Computed values

orthorhombic Ta6Mo5Co(001) surface (No. 71), 6.7 Å slab
functional: EAM (force field)
γ_surf: 2.22 J/m2

monoclinic VSn3SSe7 (No. 6), two-dimensional structure, 2-layer
functional: LDA
electron work function: 5.78 eV